HSE06 run on AlCdSbTe (R3m) finished: computed minimum vertical gap between the valence and conduction bands = 1.62 eV, calculated density = 5.03 g/cm^3
r2SCAN with the coupling to phonons run on Sc5Rh15B (P4/mmm) finished: r2SCAN electronic specific heat coefficient γ, including any spin-orbit correction = 60.71 mJ/(mol K²)
r²SCAN run on Cu4Ga4Hf3 (Immm) finished: K0 = 143 GPa
DD-r2SCANH with spin-orbit coupling run on AgGaMgTe3 (I-42d) finished: DD-r2SCANH minimum direct gap minus fundamental gap = 0.00 eV
r²SCAN run on Pb3S4Sr (R-3m) finished: formation energy = -1.1 eV/atom
r2SCAN+rVV10 run on O12SnV4 (C2), (110) facet (remark: may be polar) finished: surface energy σ = 0.6 J/m²
r²SCAN run on Fe4Co8GaSi3 (R-3m), (0001) surface finished: E_vac − EF = 4.5 eV
r2SCAN+rVV10 run on BCu2GaSe4 (I-4), (102) facet finished: surface energy σ = 0.6 J/m²